Within HISS, the complex formed by a Sr dopant on a Hf site and H at an interstitial site in m-hafnia (M_tot = 0 μ_B at q = +1, M_tot = 1 μ_B at q = 0) (remark: one charge is never the lowest (negative U); the host also self-traps holes; such barriers missed their lab check, and real ones can be far lower) is found to have an Eb,p (classical, CC diagram, q = 0 before capture) of 0.31 eV.